At the transition-state theory on rev-vdW-DF2//r2SCAN+rVV10 level, the reaction Ru(dmbd)(CO)3 → C9H9O3Ru* + H* (by C-H scission; Ru(dmbd)(CO)3 = tricarbonyl(2,3-dimethylbutadiene)ruthenium) at a full inhibitor layer of pyridine (bound by pyridine → pyridine*; 2.5 per nm²) on clean Ru(0001) (1.57 nm² supercell, gas pressure 10 Pa) (remark: not checked against measurements; with estimated vibrations) shows a log10 of the forward rate constant from the adsorbed state (s⁻¹) at 250 °C of -7.3.
According to transition-state theory on HSE06-D3(BJ)//r2SCAN+rVV10, the reaction BuSH → SBu* + H* (by S-H scission, opening one of the surface's Si-N bonds; BuSH = butanethiol) on OH/NH-covered β-Si3N4(0001), with 6.0 OH nm⁻² and 6.0 NH nm⁻² (1.50 nm² supercell, gas pressure 10 Pa) (remark: r2SCAN+rVV10 missed its lab check on sticking probabilities; a higher saddle may lie on the way; a lower path may exist; the slab has a lower form; with estimated vibrations) has a log10 of the forward rate constant from the adsorbed state (s⁻¹) at 250 °C of -12.2.